1. Ba2PdSe (R-3m): DFT-PBEsol (remark: doubtful) direction-averaged optical dielectric constant 9.353, lattice thermal conductivity (κ_xx + κ_yy + κ_zz)/3 at 300 K 2.865 W/(m·K), lattice thermal conductivity perpendicular to the c axis at 300 K 2.708 W/(m·K), c-axis κ_lat at 300 K 3.179 W/(m·K), isotopically pure lattice thermal conductivity κ_pure at 300 K, averaged over x, y and z 2.913 W/(m·K), n_avg (long-wavelength limit, mean over directions) 3.058
2. SrCuAgSiSSe3 (P1, triclinic): DFT-PBEsol (remark: doubtful) direction-averaged optical dielectric constant 8.409, n_avg (long-wavelength limit, mean over directions) 2.900
3. Ba3Br2Cl4 (Amm2): r2SCAN+D3(BJ)-ATM direction-averaged optical dielectric constant 3.190, n_avg (long-wavelength limit, mean over directions) 1.786
4. cubic barium titanium oxide (Pm-3m, cubic): HLE16 direction-averaged optical dielectric constant 6.773, n_avg (long-wavelength limit, mean over directions) 2.602, birefringence Δn (n_e − n_o) 0.000 [experimental value: refractive index = 2.42 (cubic, paraelectric phase at the Curie point); BaTiO3 (P4mm): electronic permittivity = 5.8 (from n squared); BaTiO3 (tetragonal, P4mm): size of the birefringence = 0.055 (single crystal, at 589 nm, 298 K)]
5. platinum dinitride (Pa-3, cubic), +2.4% biaxial strain in the (001) plane: DFT (r2SCAN) (remark: doubtful) direction-averaged optical dielectric constant 21.41, n_avg (long-wavelength limit, mean over directions) 4.628
6. Rb5CuO2Te (P4/mmm): DFT-PBEsol (remark: doubtful) direction-averaged optical dielectric constant 3.542, n_avg (long-wavelength limit, mean over directions) 1.882
7. Pb2SrS3 (P-3m1, trigonal): DFT (LDA) (remark: doubtful) direction-averaged optical dielectric constant 9.746, n_avg (long-wavelength limit, mean over directions) 3.122
8. Sr3ZnN2O (P4/mmm): DFT-PBEsol (remark: doubtful) direction-averaged optical dielectric constant 5.721, n_avg (long-wavelength limit, mean over directions) 2.392
9. LaAgO2 (P6_3/mmc, hexagonal): EV93 direction-averaged optical dielectric constant 4.487, n_avg (long-wavelength limit, mean over directions) 2.118, birefringence Δn (n_e − n_o) -0.048
10. CdGa2Se3Te (P1): DFT (r2SCAN) direction-averaged optical dielectric constant 7.068, n_avg (long-wavelength limit, mean over directions) 2.659
11. Al2SiS (I-42d): DFT-PBEsol direction-averaged optical dielectric constant 10.29, n_avg (long-wavelength limit, mean over directions) 3.208
12. K3AlP2 (Ibam, orthorhombic), +2.4% biaxial strain in the (001) plane, other dimensions held: DFT-PBEsol (remark: doubtful) direction-averaged optical dielectric constant 6.127, n_avg (long-wavelength limit, mean over directions) 2.475
13. BeCd3Se2Te2 (Pmm2): DFT (r2SCAN) (remark: doubtful) direction-averaged optical dielectric constant 6.958, n_avg (long-wavelength limit, mean over directions) 2.638
14. lithium aluminum iodide (I-4, tetragonal): r2SCAN+D3(BJ) direction-averaged optical dielectric constant 3.208, n_avg (long-wavelength limit, mean over directions) 1.791, birefringence Δn (n_e − n_o) 0.023
15. InGaAlAs3 (Cc), on the lattice of InGaAlP3: DFT-PBEsol (remark: doubtful) direction-averaged optical dielectric constant 11.15, n_avg (long-wavelength limit, mean over directions) 3.339
16. Ba2MgAs2 (Cmc2_1, orthorhombic): DFT-PBEsol (remark: doubtful) direction-averaged optical dielectric constant 9.652, lattice thermal conductivity (κ_xx + κ_yy + κ_zz)/3 at 300 K 1.988 W/(m·K), isotopically pure lattice thermal conductivity κ_pure at 300 K, averaged over x, y and z 1.998 W/(m·K), n_avg (long-wavelength limit, mean over directions) 3.107